Calculated properties

At the r2SCAN+rVV10 level, C₆H₁₈N₄O₆ (space group P2₁/c, #14) shows an energy separation between the two highest valence bands of 0.00 eV. At the r2SCAN shifted to the HSE06 gap level, Ti₄K₂O₉ (space group C2/m, #12) shows a direct absorption onset at α = 1 μm⁻¹ of 4.88 eV, a theoretical absorption onset relative to the band gap of 0.07 eV, a direct absorption onset at α = 10 μm⁻¹ of 5.20 eV, a 589 nm absorption coefficient due to k-conserving transitions of 0.00 per μm and a theoretical maximum power conversion efficiency of a 0.5 μm thick solar cell from direct absorption of 0.0 %. According to DFT-r2SCAN, Zn₁₁CuZr (space group C2/m, #12) has an E_f of -0.2 eV atom⁻¹. According to DFT-r2SCAN, Cr₂DyGe₂ (space group I4/mmm, #139) has a number of 5d electrons per dysprosium atom in filled states of 2.2, an EF-referenced center of mass of the occupied Dy 5d partial DOS of -2.49 eV, a number of 3d electrons per chromium atom in filled states of 5.0, an EF-referenced center of mass of the occupied Cr 3d partial DOS of -2.01 eV, a number of 4s electrons per germanium atom in filled states of 1.3 and an EF-referenced center of mass of the occupied Ge 4s partial DOS of -9.22 eV. At the DFT-r2SCAN level, Pt₄Ni₄Fe (space group I4/mmm, #139) shows an absolute value of the spin moment μS at the Fe site (SOC included) of 3.34 μ_B, an absolute value of the spin moment μS at the Ni site (SOC included) of 0.93 μ_B, an absolute value of the spin moment μS at the Pt site (SOC included) of 0.36 μ_B and a net spin moment with SOC of 8.09 μB per formula unit. At the DFT-r2SCAN level, Au₈Cu₄Y (space group I4/mmm, #139) shows a DOS at EF with SOC of 0.30 per eV per atom. According to DFT-r2SCAN, InIrRuHf (space group F4̄3m, #216) has a volume-normalised absorption cross-section of a small spherical particle in water over 400–700 nm of 10 μm²/μm³ and a volume-normalised absorption cross-section of a small spherical particle in water over 700–1350 nm of 2.9 μm²/μm³. According to DFT-r2SCAN, Cu₂CaGe₂ (space group P4/nmm, #129) has a shortest Cu–Ge bond length of 2.39 Å and a shortest Ca–Ge bond length of 3.14 Å. At the DFT-r2SCAN level, Zn₃CoSc₆ (space group P2₁/m, #11) shows an intraband plasma frequency of 1.48 eV, a root mean square (RMS) electron velocity on the Fermi surface of 1.60 ×10⁵ m/s, a product of electrical resistivity ρ and carrier mean free path λ of 40.2 ×10⁻¹⁶ Ω m², a lowest free-carrier plasma energy of 1.32 eV, a Drude plasma energy (maximum over directions) of 1.62 eV and a resistivity scaling figure of merit ρλ for the best axis of 34.0 ×10⁻¹⁶ Ω m². According to DFT-r2SCAN, PdIrLa₂Ge₄ (space group Amm2, #38) has an elastic stiffness C44 of 51.3 GPa, an elastic stiffness C55 of 49.2 GPa and an elastic stiffness C66 of 34.4 GPa. At the DFT-r2SCAN level, Cu₃BaAs₂ (space group C2/m, #12) shows a Bader volume averaged over Ba sites of 26.7 Å3, a Bader volume averaged over Cu sites of 13.5 Å3 and a Bader volume averaged over As sites of 24.7 Å3. At the DFT-r2SCAN level, Sc₄GeTeSe₂ (space group P2/m, #10) shows a resistivity–mean free path product along the worst axis of 33.0 ×10⁻¹⁶ Ω m². According to DFT-r2SCAN, ZnAu₆Cu₂ (space group P4₂/mnm, #136) has a Bader volume averaged over Cu sites of 11.3 Å3, a Bader volume averaged over Au sites of 18.2 Å3 and a Bader volume averaged over Zn sites of 10.6 Å3. According to DFT-r2SCAN, Rh₂MgLaSi₂ (space group P3̄m1, #164) has a real part of the dielectric constant at a wavelength of 633 nm of 5.3 and an imaginary part of the relative permittivity at 633 nm of 14. According to DFT-r2SCAN, SnScF₅ (space group Immm, #71) has an energy separation between the two highest valence bands of 2.87 eV. According to DFT-r2SCAN, Y5Ru2Bi (space group I4/mcm) has a shear modulus of 23.0 GPa, an E-modulus of 61.2 GPa, a Poisson's ratio (μ) of 0.33, a crystal density of 6.88 g/cm^3, a bulk modulus of 57.7 GPa and an elastic anisotropy (universal index) of 0.40.